{"formula": "DyTcFe", "sg": "Imma", "xc": "DFT (r2SCAN)", "remark": "4f levels left out", "theoretical band-gap energy [eV]": 0.00}